DFT results

Within transition-state theory on PBEsol with r2SCAN+rVV10's prefactor, a lone copper adatom on a pseudomorphic Ag monolayer film on Mo(110) (remark: not checked against measurements; the clean slab's structure differs between functionals; the added element's arrangement is assumed) is found to have a single-path hopping rate in the most favorable direction at 25 °C of 1.4e+07 s⁻¹, a single-path hopping rate in the most favorable direction at 100 °C of 1.6e+08 s⁻¹, a single-path hopping rate in the most favorable direction at 250 °C of 2.5e+09 s⁻¹ and a single-path hopping rate in the most favorable direction at 400 °C of 1.1e+10 s⁻¹. an adsorbed In monomer on fully H-capped Si(111) (one H per topmost Si) was studied in transition-state theory on HSE06//r2SCAN+rVV10 with r2SCAN+rVV10's prefactor (remark: the same calculation in r2SCAN+rVV10 missed its lab check on barriers; a lower site between the capping atoms may have been missed; the program warned about an electronic state), where its single-path hopping rate in the most favorable direction at 25 °C equals 7.9e+09 s⁻¹ and its single-path hopping rate in the most favorable direction at 100 °C equals 2e+10 s⁻¹. an isolated molybdenum adatom on the (110) surface of copper subjected to 3% tensile biaxial strain was studied in transition-state theory on RPBE with r2SCAN+rVV10's prefactor (remark: not checked against measurements; the adatom is metastable, as it's lower once it enters or rearranges the surface), where its single-path hopping rate in the most favorable direction at 25 °C equals 5e+09 s⁻¹, its single-path hopping rate in the most favorable direction at 100 °C equals 1.6e+10 s⁻¹ and its single-path hopping rate in the most favorable direction at 250 °C equals 5.8e+10 s⁻¹. a single Cu adatom on Ru(0001) under 1.5% of biaxial compression was studied in transition-state theory on RPBE with r2SCAN+rVV10's prefactor (remark: not checked against measurements), where its single-path hopping rate in the most favorable direction at 25 °C equals 5.1e+10 s⁻¹. a single Ru adatom on W(110) with Ti in a quarter of its top layer was studied in transition-state theory on PBEsol with r2SCAN+rVV10's prefactor (remark: not checked against measurements; the added element's arrangement is assumed), where its single-path hopping rate in the most favorable direction at 25 °C equals 3e-07 s⁻¹, its single-path hopping rate in the most favorable direction at 100 °C equals 0.0019 s⁻¹, its single-path hopping rate in the most favorable direction at 250 °C equals 39 s⁻¹ and its single-path hopping rate in the most favorable direction at 400 °C equals 9900 s⁻¹. Within transition-state theory on PBEsol with r2SCAN+rVV10's prefactor, an Ir self-adatom on Ir(111) with 25 at.% Au in the outermost layer (remark: not checked against measurements; the added element's arrangement is assumed) is found to have a single-path hopping rate in the most favorable direction at 25 °C of 1.9e-12 s⁻¹, a single-path hopping rate in the most favorable direction at 100 °C of 1.4e-07 s⁻¹, a single-path hopping rate in the most favorable direction at 250 °C of 0.047 s⁻¹ and a single-path hopping rate in the most favorable direction at 400 °C of 55 s⁻¹. Within transition-state theory on rev-vdW-DF2 with r2SCAN+rVV10's prefactor, the Pd monomer on monolayer MoS₂ (remark: the same calculation in r2SCAN+rVV10 missed its lab check on barriers) is found to have a single-path hopping rate in the most favorable direction at 25 °C of 1.2e+06 s⁻¹, a single-path hopping rate in the most favorable direction at 100 °C of 2.5e+07 s⁻¹, a single-path hopping rate in the most favorable direction at 250 °C of 7.7e+08 s⁻¹ and a single-path hopping rate in the most favorable direction at 400 °C of 5.2e+09 s⁻¹. Within transition-state theory on r2SCAN+rVV10, a single Mo adatom on Zn(0001) (remark: this method missed its lab check on barriers; functionals disagree on its spin) is found to have a single-path hopping rate in the most favorable direction at 25 °C of 71000 s⁻¹, a single-path hopping rate in the most favorable direction at 100 °C of 3.6e+06 s⁻¹, a single-path hopping rate in the most favorable direction at 250 °C of 3.1e+08 s⁻¹ and a single-path hopping rate in the most favorable direction at 400 °C of 3.6e+09 s⁻¹.